compound; symmetry; system; theory; remark; result
MoPd4; R-3m; +0.75% biaxial strain in the (0001) plane; r²SCAN; -; "lattice parameter a 2.784 Å; cell length c 33.78 Å; crystallographic density D_x 11.46 g/cm^3; average distance from each atom to its closest neighbor 2.747 Å; min. Mo–1NN distance 2.723 Å; distance from Mo to its farthest first-shell neighbor 2.784 Å"
ilmenite-type sodium manganese trichloride; -; ε_biax = +3% in the (11-20) plane, all other strains zero; SevenNet-l3i5 (machine-learned potential); -; lowest zone-center optical phonon frequency (negative if imaginary) 70.28 cm^-1
zirconium tantalum silicide (ZrTaSi); Imma; -; PBEsol; -; volume 17 Å³/atom
intermetallic HfRuRhGa; F-43m; -; LDA; -; "Poisson's ratio from the Hill-averaged bulk and shear moduli 0.301; longitudinal wave speed c_L in a polycrystal 5.402 km/s; transverse sound velocity v_t of the polycrystalline aggregate 2.881 km/s; Debye temperature from elastic constants 392.4 K"
GeO5Sr3; P-43m; P = 15 GPa; TPSSh; -; calculated bandgap energy 3.7 eV
strontium calcium selenide (Sr2CaSe3); P-3m1; at the lattice parameters of Sr2CaS3; LDA; -; calculated smallest valence-to-conduction band gap at the same k-point 2.476 eV
intermetallic NbRh2Al3; P4/mmm; -; r²SCAN; -; "lattice parameter a 2.949 Å; cell length c 9.905 Å; crystallographic density D_x 7.320 g/cm^3; average distance from each atom to its closest neighbor 2.612 Å; min. Al–1NN distance 2.560 Å; distance from Al to its farthest first-shell neighbor 2.998 Å"
CdSSeZn; Cm; -; r²SCAN; -; static k value 9
YbCo2Ge2; I4/mmm; -; r²SCAN; -; volume 15 Å³/atom
intermetallic Au2NiGa; P4/mmm; at the lattice parameters of Ir2NiGa; PET-OMat-S (machine-learned potential); -; lowest zone-center optical phonon frequency (negative if imaginary) -37.58 cm^-1
O8PbSi2Sn; P2/m; -; PBEsol; -; "transverse sound velocity v_t of the polycrystalline aggregate 3.929 km/s; Debye temperature from elastic constants 599.2 K"
BrLaTe; P4/nmm; -; PBEsol; without LO-TO splitting; highest-frequency Γ mode without LO–TO splitting 172 cm^-1
YCu2Sn; Fm-3m; -; r2SCAN+SOC; -; "average DOS within approximately ±0.2 eV of the Fermi level 0.256 states/eV per atom; ⟨v_F⟩ 9.581 10⁵ m/s"
CaLaRhCu; Amm2; -; WC; doubtful: it includes the strain energy of another functional's geometry; formation energy per atom -0.4 eV/atom
LiZrRhSn; F-43m; -; SevenNet-l3i5 (machine-learned potential); -; compression modulus 130 GPa
ordered Zr1.5Ti0.5N; Amm2; -; PBEsol+DMFT; -; calculated bandgap energy 0.0 eV
Cs3FO4Te; P-43m; biaxial ε_∥ = -1.5%, (111) plane; HSE06; -; calculated smallest valence-to-conduction band gap at the same k-point 5.066 eV
lanthanum gold germanide (La2AuGe); Amm2; -; PET-OMat-S (machine-learned potential); -; formation energy per atom -0.8 eV/atom
HfS3Se5Ti3; P3m1; -; LDA; -; average DOS within approximately ±0.4 eV of the Fermi level 0.330 states/eV per atom
yttrium gold boride (YAu3B2); P6/mmm; at the lattice parameters of YIr3B2; r²SCAN; -; calculated bandgap energy 0.0 eV
manganese rhenium gallium silicide (MnReGa2Si2); Imma; -; HISS; -; volume 13 Å³/atom
Zr4RuRh; P4/mmm; -; r²SCAN; -; formation energy per atom -0.5 eV/atom
germanium telluride; P3m1; -; SCAN+rVV10; -; average DOS within approximately ±0.2 eV of the Fermi level 0.135 states/eV per atom
NbCu2; P6/mmm; at 12 GPa; PBEsol; without LO-TO splitting; highest-frequency Γ mode without LO–TO splitting 282 cm^-1